adsorbed SiH₄ reacting with adsorbed Cl to give adsorbed SiH₃ plus adsorbed HCl on the Si-terminated (111) surface of CoSi₂ precovered with 9.9 Cl per nm² (surface cell area 1.12 nm²) was studied in harmonic transition-state theory on optB88-vdW//rev-vdW-DF2 (remark: the same calculation in rev-vdW-DF2 missed its lab check on clean surfaces' barriers; the surface itself rearranges; the layer rearranges into a lower form than its reference; an adsorbed state may be short-lived; the layer has a lower arrangement that the search missed; the barrier may be too high, as the path starts above the reactants' lowest state; the layer rearranges into a higher form than its reference, and a lower one may exist; may include a further rebuilding of the surface), where its 300 °C reverse rate constant per site at unit coverages, log10(k/s⁻¹) equals -3.6.